First-principles data

Within LAK on r2SCAN geometries, a Ga atom (bonded to 5 O; 3.89 Å from the defect) at an O vacancy holding one H (charge +1; as H on metal; the missing O was bonded to 2 In and 1 Zn; nearest metals In at 2.1 Å, In at 2.1 Å, Zn at 2.3 Å, Ga at 2.9 Å and Zn at 3.1 Å) in InGaZnO₄ in the amorphous state (remark: such values missed their lab check; a learned potential made the glass; the structure isn't a minimum in HSE06) is found to have a C_Q (e²qQ/h) of ⁷¹Ga of 14.1 MHz.